We ran r2SCAN on HSE06 geometries on a sulfur dopant on an oxygen site adjacent to a silicon dopant on a hafnium site in monoclinic hafnium(IV) oxide in P2<sub>1</sub>/c, No. 14 (charge +1, spin 1/2, on the O site with 4 Hf at a mean 2.20 Å, about C1 symmetry, nucleus: O with 3 Hf at 2.03 to 2.15 Å, 3.14 Å from the atom with the most spin) (remark: this charge is never the stable one; in a test radical the isotropic part was over 25% off the all-electron value) and found that its isotropic ¹⁷O hyperfine coupling a is -7.54 MHz and its axial ¹⁷O hyperfine coupling b (A∥ = a + 2b) is -4.35 MHz. When Si on Hf's site next to Ta on Hf's site in HfZrO4 in Pc (polar orthorhombic phase, Hf and Zr in alternate (001) planes, charge +1, C1 symmetry, local vibrational mode: the highest of 3, mainly a stretch of O-Si) is calculated with r²SCAN (remark: its lab check passed, but had no case like this), the isotope shift of the harmonic wavenumber (³⁰Si in place of ²⁸Si at the defect's Si) is -10.0 cm-1 and the isotope shift of the harmonic wavenumber (¹⁸O in place of ¹⁶O at an O 1.64 Å from the defect's Si) is -30.7 cm-1. When a magnesium dopant on a gallium site adjacent to hydrogen at an interstitial site in gallium monoarsenide (charge -1, spin 1/2, about Cs symmetry, nucleus: As with 3 Ga at 2.41 to 2.42 Å, 1 H at 2.55 Å and 1 Mg at 2.55 Å, 2.55 Å from the atom with the most spin) is calculated with DD-PBE0 on HSE06 geometries (remark: this charge is never the stable one; not fully relaxed; the isotropic part lacks core polarization), the isotropic ⁷⁵As hyperfine coupling a is 145 MHz and the axial ⁷⁵As hyperfine coupling b (A∥ = a + 2b) is -3.12 MHz. When a manganese dopant on a tin site in cassiterite (tin(IV) oxide) (charge 0, spin 3/2, about D2h symmetry, nucleus: Sn with 6 O at 2.06 to 2.09 Å, 3.69 Å from the atom with the most spin, mean of 4 alike) is calculated with PBEsol on HSE06 geometries, the net spin on the atom (in its Voronoi cell) is 0.002 electrons. When an O atom (bonded to H and C) of intact adsorbed HCOOH on bare, unpassivated (110) InP (coverage 0.68 per nm²) is calculated with PBEsol ΔSCF on r2SCAN+rVV10 geometries (remark: its lab check passed, but had no case like this; less sure, as electrons probably drifted into a level that the hole pulls down), the core-level O 1s binding energy (from the vacuum level of the adsorbate-free surface, calibrated to one measured line) is 538.76 eV. When a metal with a share of the trapped electrons at interstitial H (charge -1; with two electrons trapped on metals) in In-Ga-Zn oxide (amorphous, 2:1:1 metal atomic ratio) is calculated with HSE06 ΔSCF on r2SCAN geometries (remark: not checked against measurements; a learned potential made the glass; most sites may ionize in a larger cell; some sites aren't minima in HSE06; most sites include a lasting rearrangement of the glass; most sites are probably less stable than at charge +1), the scatter (1σ) of the core-level In 3d binding-energy shift (over 45 sites where that is In) is 0.32 eV. When the etch step (*O)3Si(OH) + HF(g) + H2O(g) → (*O)3SiF + H2O(g) + H2O(g) (HF replacing OH, with H2O as the proton's relay) on trimethylsilylated amorphous SiO<sub>2</sub> (2.1 OSi(CH3)3 nm⁻², 2.1 OH nm⁻²) (at the Si that starts bonded to O at 1.60, O at 1.61, O at 1.62 and O at 1.65 Å, whose 1.62 Å bond breaks, 1.45 nm² cell) is calculated with r2SCAN+rVV10 (remark: this method missed its lab check on barriers; one patch of a glass that a learned potential made; one site of one small amorphous model), the activation barrier (from the adsorbed state) is 0.71 eV, the transition-state energy (relative to the separated reactants) is -0.50 eV, the reverse barrier (from the adsorbed products) is 0.82 eV and the overall barrier (largest rise from any state to a later one, desorption included) is 1.21 eV. We ran LAK on r2SCAN geometries on Pmc21 MgZnO<sub>2</sub> doped with 1.3×10^21 cm^-3 Sn on Zn sites (6.25% substitution) (ordered alloy, periodic array of neutral dopants, at the undoped r2SCAN lattice, no spin-orbit coupling) (remark: not checked against measurements) and found that its shift on doping of the lowest level into which the valence band edge splits is -0.249 eV, its spectral weight of the lowest level into which the valence band edge splits is 7 %, its shift on doping of the second-lowest level into which the valence band edge splits is 0.010 eV and its spectral weight of the second-lowest level into which the valence band edge splits is 77 %. We ran r2SCAN on HSE06 geometries on a nitrogen dopant on an oxygen site adjacent to a nitrogen dopant on an oxygen site in anatase titanium(IV) oxide in I4<sub>1</sub>/amd, No. 141 (charge +1, spin 1/2, about Cs symmetry, nucleus: Ti with 5 O at 1.93 to 2.01 Å and 1 N at 2.05 Å, 2.05 Å from the atom with the most spin) (remark: this charge is never the stable one) and found that its net spin on the atom (in its Voronoi cell) is 0.141 electrons. When an α-In2Se3-type monolayer of Al2Se2Te (Se-Al-Se-Al-Te from the bottom) (relaxed from a polar start, fourfold metal below and sixfold above) is calculated with HSE06 on r2SCAN+rVV10 geometries (remark: not checked against measurements), the valence band maximum relative to the vacuum above (at Γ) is -5.616 eV and the conduction band minimum relative to the vacuum above (at Γ) is -4.696 eV. We ran HSE on a fluorine dopant on a nitrogen site adjacent to a manganese dopant on a gallium site in gallium mononitride (charge +1, spin 5/2, about Cs symmetry, nucleus: Ga with 4 N at 1.91 to 1.97 Å, 3.2 Å from the atom with the most spin, mean of 2 alike) (remark: the isotropic part lacks core polarization) and found that its isotropic ⁶⁹Ga hyperfine coupling a is 10.5 MHz and its axial ⁶⁹Ga hyperfine coupling b (A∥ = a + 2b) is 0.76 MHz. We ran HSE06 ΔSCF on r2SCAN geometries on an O atom (neighbours Ga at 1.83 Å (which has 4 O), Ga at 1.84 Å (4 O), Zn at 1.94 Å (4 O); 2.24 Å from the defect) at an O vacancy holding one H (charge +1; as H on metal; the missing O was bonded to 2 Ga and 1 Zn; nearest metals Ga at 1.6 Å, Zn at 2.4 Å, Ga at 2.4 Å, Ga at 3.1 Å and Ga at 3.1 Å) in non-crystalline Ga-Zn oxide of metal composition Ga:Zn = 2:1 (remark: not checked against measurements; a learned potential made the glass; without the cell's charged background, about 0.2 eV higher per unit of positive charge) and found that its core-level O 1s binding-energy shift (relative to its element's mean in the defect-free film) is 0.36 eV. When a C atom (in C8H20N2Si; bonded to 3 H and C; one of 4 alike) of reacted SiH2(NEt2)2 (split into C8H20N2Si (on O and Ru) and 2 × H (on Ru)) on (0001) face of ruthenium with 25% of its hcp hollows filled by oxygen in a 2×2 superstructure (coverage 0.57 per nm²) is calculated with r2SCAN+rVV10 (remark: other products may be lower), the bond length C-H is 1.09 Å, the bond length C-C is 1.52 Å and the height above the adsorbate-free surface's top heavy atom is 3.7 Å. When an O atom (bonded to 1 In, 1 Ga and 1 Zn; to 1 In, 1 Ga and 2 Zn without the defect; 2.74 Å from the defect) at an O vacancy (charge +2; the missing O was bonded to 3 In; nearest metals In at 2.0 Å, In at 2.3 Å, In at 2.4 Å, Ga at 3.1 Å and Ga at 3.4 Å) in In-Ga-Zn oxide (amorphous, 3:2:1 metal atomic ratio) is calculated with r²SCAN (remark: such values missed their lab check; a learned potential made the glass), the quadrupole coupling C_Q of ¹⁷O is 5.16 MHz and the field-gradient asymmetry η is 0.62. When Re on Ru's site in amorphous Ru80P20 (mean over sites) is calculated with r²SCAN (remark: not checked against measurements; a learned potential made the glass; sites were chosen for an easy hop of the host's atom), the binding energy to a neighbouring Ru vacancy (positive if they attract) is -0.05 eV and the barrier to hop into a neighbouring Ru vacancy is 1.16 eV. When the reaction Zn-O + H2 → Zn-H + H-O of one molecule with one Zn-O bond in Zn<sub>2</sub>SiO<sub>4</sub> (amorphous) (mean over 3 typical bonds) is calculated with rev-vdW-DF2 on r2SCAN+rVV10 geometries (remark: barely checked against measurements; a learned potential made the glass; probably about 0.2 eV too low, to judge by coupled cluster on molecules; the search is unsure in glasses with a metal; reducing the cations instead may be far more favourable; at some sites a higher saddle may lie on the way), the transition-state energy (relative to the free gas and the empty glass) is 1.87 eV. We ran r²SCAN on an O atom (bonded to 1 In and 2 Zn; 3.35 Å from the defect) at an O vacancy holding two H (charge +2; as one H on metal and a hydroxyl; the missing O was bonded to 4 In; nearest metals In at 1.9 Å, In at 2.4 Å, In at 2.5 Å, In at 2.9 Å and Zn at 3.5 Å) in non-crystalline In-Zn oxide of metal composition In:Zn = 2:1 (remark: not checked against measurements; a learned potential made the glass; without the cell's charged background, about 0.2 eV higher per unit of positive charge; with the core hole its sign may differ) and found that its initial-state O 1s binding-energy shift (relative to its element's mean in the defect-free film) is -0.18 eV and its initial-state O 1s binding-energy shift (relative to the same atom without the defect) is 0.07 eV. When a Zn atom (bonded to 4 O; 3.68 Å from the defect) at an O vacancy holding one H (charge -1; as H on metal; the missing O was bonded to 2 In, 1 Ga and 1 Zn; nearest metals Ga at 1.8 Å, In at 2.1 Å, In at 2.2 Å, Zn at 2.2 Å and In at 3.5 Å) in In-Ga-Zn oxide (amorphous, 5:1:3 metal atomic ratio) is calculated with r²SCAN (remark: not checked against measurements; a learned potential made the glass; it may ionize in a larger cell; metals trap two of the electrons, and in HSE06 such forms are almost never as stable as charge +1; without the cell's charged background, about 0.2 eV higher per unit of positive charge; with the core hole its sign may differ), the initial-state Zn 1s binding-energy shift (relative to its element's mean in the defect-free film) is -0.12 eV and the initial-state Zn 1s binding-energy shift (relative to the same atom without the defect) is -0.08 eV. When Si(OH)F<sub>2</sub>-CH<sub>2</sub>SiH<sub>3</sub> (SiC or SiCO model cluster), Si-C bond cleavage by two HF in water (3 further explicit waters, etchant at 1 mol/L, its parts already together, a second alternative to the lowest path found, associative path) is calculated with DLPNO-CCSD(T)/CBS//B3LYP-D4 plus ωB97M-V/SMD solvation (remark: this method missed its lab check), the Gibbs energy barrier at 25 °C (largest rise from the reactants or any minimum reached first) is 157.3 kJ/mol. When an O atom (bonded to 2 In and 1 Ga; 3.72 Å from the defect) at an O vacancy holding one H (charge -1; as H on metal; the missing O was bonded to 2 In and 1 Ga; nearest metals Ga at 1.6 Å, In at 2.4 Å, In at 2.5 Å, Ga at 3.2 Å and Ga at 3.4 Å) in non-crystalline In-Ga oxide of metal composition In:Ga = 1:2 is calculated with LAK on r2SCAN geometries (remark: such values missed their lab check; a learned potential made the glass; metals trap two of the electrons, and in HSE06 such forms are almost never as stable as charge +1; includes a lasting rearrangement of the glass), the quadrupole coupling C_Q of ¹⁷O is 5.04 MHz. When the Cl adatom on Si-terminated tetragonal WSi<sub>2</sub>(112) at an initial O coverage of 12.9 nm⁻² (1.24 nm² cell) is calculated with optB88-vdW//rev-vdW-DF2 (remark: the same calculation in rev-vdW-DF2 missed its lab check on clean surfaces; the surface itself rearranges; may include a further rebuilding of the surface), the adsorption energy (negative if bound) is -3.75 eV and the change in adsorption energy from the clean surface (positive if weaker) is 0.05 eV. When Pd on Ge's site in rutile GeO2 in P42/mnm (net spin 0 μB at charge 0 and 1 μB at charge -1) is calculated with r2SCAN + one-dimensional multiphonon theory with HSE06 coupling (remark: such values missed their lab check badly, and real capture can be far faster), the direct multiphonon capture cross-section at 300 K (electron capture at charge 0) is 3.2e-17 cm². We ran GGA-PBEsol on a 3-atom Re cluster on Cu(100) (unreacted with the surface) (remark: the same calculation in r2SCAN+rVV10 missed its lab check) and found that its energy of the heaped or upright form less the flat-lying form is 0.98 eV. When 2H-WSe2 (P63/mmc) with Os on 4.17% of the W sites (6.7×10²⁰ cm⁻³) (bulk layered crystal, periodic array of neutral dopants, at the undoped r2SCAN+rVV10 lattice, site symmetry mm2, no spin-orbit coupling) is calculated with r2SCAN on r2SCAN+rVV10 geometries (remark: not checked against measurements), the energy of the conduction valley at 0.25 of the way from K to H relative to the band edge (undoped host) is 0.255 eV, the change on doping in the energy of the conduction valley at 0.25 of the way from K to H relative to the band edge is 0.032 eV, the depth of the valence valley at K below the valence band edge (undoped host) is 0.225 eV and the change on doping in the depth of the valence valley at K below the valence band edge is -0.035 eV. When a Ga atom (bonded to 4 O; 2.44 Å from the defect) at interstitial H (charge +1; as a hydroxyl; nearest metals Zn at 2.4 Å, Ga at 2.4 Å, In at 2.4 Å, Zn at 2.6 Å and In at 2.7 Å) in In-Ga-Zn oxide (amorphous, 2:1:3 metal atomic ratio) is calculated with HSE06 on r2SCAN geometries (remark: such values missed their lab check; a learned potential made the glass; includes a lasting rearrangement of the glass; the sign means little, as η is near 1), the quadrupole coupling C_Q of ⁷¹Ga is -17.2 MHz. When silver at an interstitial site in tetragonal perovskite barium metatitanate is calculated with r²SCAN (remark: the perfect host is probably unstable at 0 K), the distance from the Ag atom to its nearest neighbour, O (charge +3) is 1.97 Å, the distance from the Ag atom to its nearest neighbour, O (charge +2) is 2.08 Å and the distance from the Ag atom to its nearest neighbour, O (charge +1) is 2.17 Å. When Pmc21 MgZnO<sub>2</sub> doped with 1.3×10^21 cm^-3 Sb on Zn sites (6.25% substitution) (ordered alloy, periodic array of neutral dopants, at the undoped r2SCAN lattice, site symmetry m, no spin-orbit coupling) is calculated with r²SCAN (remark: the same calculation in HSE06 missed its lab check; another form is close in energy, and other methods may prefer it), the optical effective mass along a (undoped host with as many electrons in rigid bands) is 0.496 m_e, the optical effective mass along b (undoped host with as many electrons in rigid bands) is 0.516 m_e and the optical effective mass along c (undoped host with as many electrons in rigid bands) is 0.505 m_e. When substitutional Zn at the Cu site of the coincident-site heterointerface between Al-terminated θ-phase CuAl<sub>2</sub>(001) and a two-layer graphene stack (one solute atom per 1.08 nm², matched at 3:20 surface cells, rotated by 15°, graphene strained by 3.5% and -0.4%) is calculated with rev-vdW-DF2 (remark: the same calculation in r2SCAN missed its lab check; an idealized interface, with no sites tried inside the graphene), the Rice-Wang change in the work of separation per solute atom (negative if embrittling) (solute on the CuAl2 fracture surface) is 0.02 eV. We ran HSE06 on r2SCAN geometries on an O atom (bonded to 3 Ga; 2.75 Å from the defect) at an O vacancy (charge +2; the missing O was bonded to 3 Ga; nearest metals Ga at 2.1 Å, Ga at 2.5 Å, Ga at 2.8 Å, Ga at 3.1 Å and Ga at 3.2 Å) in non-crystalline In-Ga oxide of metal composition In:Ga = 1:5 (remark: such values missed their lab check; a learned potential made the glass) and found that its quadrupole coupling C_Q of ¹⁷O is 5.90 MHz. When a Cl atom (in Cl2OV; bonded to V; accepting an H bond from O; Cl-V 2.29 Å) of the adsorbed product of the step O-H* + VOCl3 → O-VOCl2* + HCl on hydroxylated α-Al2O3(0001), with 15.3 bridging OH per nm² (coverage 0.73 per nm²) is calculated with HSE06 ΔSCF on r2SCAN+rVV10 geometries (remark: not checked against measurements; the product may have lower forms), the core-level Cl 2p3/2 binding-energy shift (relative to Cl bonded to V in gaseous VOCl3) is -4.08 eV. We ran rev-vdW-DF2 on the surface reaction CCHC(O)O_ads → CCHCO_ads + O_ads on single-crystal Pt(111) (remark: not checked against measurements) and found that its reaction energy (each species adsorbed separately) is 0.30 eV. When aluminum at an interstitial site in 4H-carborundum (4H polytype, charge +3) is calculated with PBEsol (partly with r2SCAN force constants) + T-matrix (remark: not checked against measurements; the defect's scattering is probably a little low; a charged defect's resonance can depend on the cell's size), the lowest resonant phonon-scattering frequency (sharp or broad, from the scattering phase shifts) is 8.3 THz.